formula & symmetry & functional & density [g/cm³] & energy above competing phases [meV/atom] & states at Fermi level [per eV per atom] \\
\hline
Ti$_2$AgAl & P4/mmm, #123 & optB86b-vdW & 5.90 & 68 & 1.18 \\